DFT results

Task: estimate the SevenNet-0 (machine-learned potential) result for Sc4InN5 (#71).
Answer: ΔHf -1.5 eV atom⁻¹